{"compound": "thermal ALD of MoSi2 on Mo/Si-terminated tetragonal MoSi2(110) from Mo(N(CH3)2)4, then SiH4", "system": "doses: 10 Pa for 2 s then 100 Pa for 10 s, with 5 s purges", "method": "a mean-field microkinetic model on RPBE//rev-vdW-DF2 (worse than guessing on published processes)", "remark": "this model missed its lab check; growth from the precursor alone may be false; the model has no sink for the precursor's carbon, so any that stays limits growth; saturation is unsure, as dense layers rebuild the surface; no growth of MoSi2; that may be false, as this functional puts deposition too far uphill", "net GPC (Mo, 400 °C) [atoms/nm²]": 0.00, "net GPC (Si, 400 °C) [atoms/nm²]": 0.00}